Within B2GP-PLYP-D3(BJ)//ωB97X-D3(BJ), the gas-phase electron-impact dissociative ionization e + Sn(SH)2 → Sn(SH)⁺ + SH + 2e (remark: not checked against measurements) is found to have a 0 K thermochemical threshold energy of 10.09 eV. Within B2GP-PLYP-D3(BJ)//ωB97X-D3(BJ), the gas-phase dissociative ionization e⁻ + MoO2(OMe) → MoO2⁺ + OCH3 + 2 e⁻ (remark: not checked against measurements; spin-contaminated) is found to have a 0 K thermochemical threshold energy of 13.15 eV.